Calculated properties

Task: estimate the r2SCAN meta-GGA result for lithium silver rhodium oxide (LiAg3Rh2O6) [C2/m] (+4.5% [001] uniaxial strain).
Answer: density of states within about 0.4 eV of the Fermi energy 0.378 states/eV per atom, spin polarization around the Fermi energy -69.89 % and highest spin moment of any atom 0.567 μB

Q: What does DFT (PBEsol) give for lead tin oxide (Pb3Sn2O7) [I4/mmm] (P = 10 GPa)?
A: The cell volume per atom is 14 A^3/atom.

Q: What does PET-MAD-S 1.6 (machine-learned potential) give for hcp Ru [P63/mmc] (+2.25% (0001) biaxial strain, out-of-plane dimension fixed) (remark: without LO-TO splitting)?
A: The maximum zone-center phonon frequency (no LO-TO splitting) is 218 cm⁻¹.

Task: estimate the DFT (PBEsol) result for Lu2SbBi [R-3m].
Answer: cell volume per atom 28 A^3/atom

Q: What does MACE-MPA-0 (machine-learned potential) give for lead scandium zirconium oxide (PbSc2ZrO6) [P21/c] (remark: without LO-TO splitting)?
A: The maximum zone-center phonon frequency (no LO-TO splitting) is 716 cm⁻¹.

In experiments on unstrained ZnS (phase not stated), the electron mass is 0.28 m_e (at Γ).
Task: estimate the DFT (PBEsol) result for 18R-ZnS (+0.5% [0001] uniaxial strain).
Answer: conduction-band effective mass 0.17 m_e

Task: estimate the DFT (PBEsol) result for cobalt niobium sulfide (CoNb3S6) [P6322] (-1.5% (0001) biaxial strain).
Answer: strain component in the direction normal to (0001) 0.868 %

Task: estimate the DFT (PBE) result for erbium tantalum manganese boride (Er2Ta3Mn5B5) [Pmmn].
Answer: enthalpy of formation -0.4 eV/atom